Calculated properties

Y<sub>8</sub>TiN<sub>6</sub> (R-3) by r2SCAN+rVV10 => elongation ratio of the Wulff shape 1, equilibrium morphology flatness 1.208, relative area of the most exposed facet family in the Wulff construction 55 %, area-weighted mean surface energy from the Wulff construction 1.24 J m-2, ΔE<sub>f</sub> (5 nm particle) -1.330 eV atom⁻¹, sphericity of the Wulff shape 0.90
Fe<sub>5</sub>Co<sub>6</sub>Ge (Immm) by DFT (r2SCAN) => elongation ratio of the Wulff shape 1.04, equilibrium morphology flatness 1.04, area-weighted mean surface energy from the Wulff construction 2.48 J m-2, ΔE<sub>f</sub> (5 nm particle) 0.015 eV atom⁻¹, sphericity of the Wulff shape 0.95
wurtzite InN (P63mc) by DFT (r2SCAN) => elongation ratio of the Wulff shape 1.23, equilibrium morphology flatness 1, relative area of the most exposed facet family in the Wulff construction 37 %, area-weighted mean surface energy from the Wulff construction 1.61 J m-2, ΔE<sub>f</sub> (5 nm particle) 0.101 eV atom⁻¹, sphericity of the Wulff shape 0.93
Sr4In2N (I41/amd) by r2SCAN+rVV10 => elongation ratio of the Wulff shape 1.13, equilibrium morphology flatness 1, relative area of the most exposed facet family in the Wulff construction 30 %, area-weighted mean surface energy from the Wulff construction 0.75 J m-2, ΔE<sub>f</sub> (5 nm particle) -0.497 eV atom⁻¹, sphericity of the Wulff shape 0.96
defect chalcopyrite HgIn<sub>2</sub>Te<sub>4</sub> by r2SCAN+rVV10 => elongation ratio of the Wulff shape 1.08, equilibrium morphology flatness 1, relative area of the most exposed facet family in the Wulff construction 50 %, area-weighted mean surface energy from the Wulff construction 0.45 J m-2, ΔE<sub>f</sub> (5 nm particle) -0.250 eV atom⁻¹, sphericity of the Wulff shape 0.95
Co3Pt7 (C2/m) by DFT (r2SCAN) => elongation ratio of the Wulff shape 1.009, equilibrium morphology flatness 1, area-weighted mean surface energy from the Wulff construction 1.80 J m-2, ΔE<sub>f</sub> (5 nm particle) 0.089 eV atom⁻¹, sphericity of the Wulff shape 0.91
ordered YMg<sub>0.75</sub>Zn<sub>0.25</sub> (P4/mmm) by DFT (r2SCAN) => elongation ratio of the Wulff shape 1, equilibrium morphology flatness 1.055, relative area of the most exposed facet family in the Wulff construction 45 %, area-weighted mean surface energy from the Wulff construction 1.03 J m-2, ΔE<sub>f</sub> (5 nm particle) 0.039 eV atom⁻¹, sphericity of the Wulff shape 0.95
Hf<sub>4</sub>GaC<sub>2</sub> (Cmcm) by r2SCAN+rVV10 => elongation ratio of the Wulff shape 1.01, equilibrium morphology flatness 1.05, relative area of the most exposed facet family in the Wulff construction 45.1 %, area-weighted mean surface energy from the Wulff construction 2.39 J m-2, ΔE<sub>f</sub> (5 nm particle) -0.548 eV atom⁻¹, sphericity of the Wulff shape 0.91
MnIr<sub>4</sub> (I4/m) by DFT (r2SCAN) => elongation ratio of the Wulff shape 1, equilibrium morphology flatness 1, area-weighted mean surface energy from the Wulff construction 2.43 J m-2, ΔE<sub>f</sub> (5 nm particle) 0.088 eV atom⁻¹, sphericity of the Wulff shape 0.91
CaYb<sub>2</sub>O<sub>4</sub> (Pnma) by DFT (r2SCAN) => elongation ratio of the Wulff shape 1.13, equilibrium morphology flatness 1.13, relative area of the most exposed facet family in the Wulff construction 29 %, area-weighted mean surface energy from the Wulff construction 1.244 J m-2, ΔE<sub>f</sub> (5 nm particle) -3.224 eV atom⁻¹, sphericity of the Wulff shape 0.93
Ag2ZnGeTe4 (I-4) by r2SCAN+rVV10 => elongation ratio of the Wulff shape 1.05, equilibrium morphology flatness 1, area-weighted mean surface energy from the Wulff construction 0.43 J m-2, ΔE<sub>f</sub> (5 nm particle) -0.078 eV atom⁻¹, sphericity of the Wulff shape 0.93, contribution of {001} to the surface area of the equilibrium crystal shape (ECS) 0.0 %
CuSn<sub>2</sub>As<sub>3</sub> (Cc) by r2SCAN+rVV10 => elongation ratio of the Wulff shape 1.05
Zr<sub>6</sub>O (P-31m) by DFT (r2SCAN) => elongation ratio of the Wulff shape 1, equilibrium morphology flatness 1.02, relative area of the most exposed facet family in the Wulff construction 30 %, area-weighted mean surface energy from the Wulff construction 1.79 J m-2, ΔE<sub>f</sub> (5 nm particle) -0.572 eV atom⁻¹, sphericity of the Wulff shape 0.96
Pr2Pt4Zn3 (Cmce) by r2SCAN+rVV10 => elongation ratio of the Wulff shape 1.01, equilibrium morphology flatness 1.08, relative area of the most exposed facet family in the Wulff construction 28 %, area-weighted mean surface energy from the Wulff construction 1.53 J m-2, ΔE<sub>f</sub> (5 nm particle) -0.680 eV atom⁻¹, sphericity of the Wulff shape 0.97
LaRhSi<sub>3</sub> (I4mm) by DFT (r2SCAN) => elongation ratio of the Wulff shape 1.2, equilibrium morphology flatness 1, relative area of the most exposed facet family in the Wulff construction 33 %, area-weighted mean surface energy from the Wulff construction 1.31 J m-2, ΔE<sub>f</sub> (5 nm particle) -0.679 eV atom⁻¹, sphericity of the Wulff shape 0.95
tetragonal tungsten disilicide by DFT (r2SCAN) => elongation ratio of the Wulff shape 1.15, equilibrium morphology flatness 1, relative area of the most exposed facet family in the Wulff construction 42 %, area-weighted mean surface energy from the Wulff construction 2.43 J m-2, ΔE<sub>f</sub> (5 nm particle) -0.056 eV atom⁻¹, sphericity of the Wulff shape 0.96